First-principles data

When sulfur on the selenium site (SSe) in hexagonal CdSe is calculated with r²SCAN+rVV10, the Bader charge of the S atom in charge state 0 is -0.93 e.
When a near-interface Si dangling bond with three N back-bonds at Si3N4 on both polar faces of Al0.25Ga0.75N (5.1 Å into the amorphous Si3N4 from interface 2, the N face, (000-1), of Al0.25Ga0.75N against Si3N4, total charge 0, reaction: Si-H + HF → Si-F + H2) is calculated with HSE06 hybrid DFT (remark: one path at one site in one model; not checked against measurements), the energy barrier from the initial state to the transition state is 1.74 eV, the ETS − EFS is 0.76 eV and the ΔE = E_final − E_initial is 0.98 eV.
We ran r²SCAN+rVV10 on an inhibitor layer of dichlorodimethylsilane (bound by SiMe2Cl2 + H* → SiC2H6Cl* + HCl) on amorphous Si3N4 with 4.3 NH2 and 4.3 NH per 100 Å² of surface (in-plane cell area 1.16 nm², areal density of 0.9 molecules/nm²) (remark: one patch of a glass that a learned potential made; the slab has a lower form) and found that its highest occupied state of the slab referenced to the vacuum level is -4.74 eV and its lowest unoccupied level of the slab relative to vacuum is -0.88 eV.
We ran a mean-field microkinetic model on RPBE//rev-vdW-DF2 (worse than guessing on published processes) on the MoSi2 film grown by thermal ALD from sequential MoI4 and SiH4 exposures, in that order, on Si-terminated tetragonal-phase MoSi2(112) (doses: 10 Pa for 2 s then 100 Pa for 10 s, with 5 s purges) (remark: this model missed its lab check; growth from the precursor alone may be false; saturation is unsure, as dense layers rebuild the surface; unlimited, CVD-like growth from an endless supply of gas, off the film's composition) and found that its net GPC (Mo, 400 °C) is 2.5 atoms/nm² and its net GPC (Si, 400 °C) is 0.41 atoms/nm².
When the intermediate in the aqueous cleavage of the Si-N bond of Si(NHSiH3)3-NH2 (a cluster model of silicon nitride) by water (helped by H2PO4⁻) (3 further explicit waters, etchant at 1 mol/L, associative path; at this point: adduct) is calculated with B3LYP-D4/C-PCM, the Si–N distance to the leaving group is 2.113 Å, the length of the new Si-O bond is 1.692 Å and the angle between the newly bound group and the leaving group at the reaction center is 86 degrees.
When a single Sb adatom on graphene (unreacted with the surface) is calculated with GGA-PBEsol (remark: the same calculation in r2SCAN+rVV10 missed its lab check), the binding energy relative to the free atom (positive = bound) is 0.04 eV.
When V(Rh)-mediated Zn(Rh) diffusion in Rh (path: the lowest for long-range travel) is calculated with r2SCAN meta-GGA, the activation energy for migration is 1.68 eV.
We ran ωB97M-V//ωB97X-D3(BJ) on gas-phase fragmentation of the WF3(OH)⁻ anion to F⁻ and neutral WF2(OH) (remark: not checked against measurements; a ground state's spin is unsure) and found that its energy of dissociation at 0 K is 3.78 eV.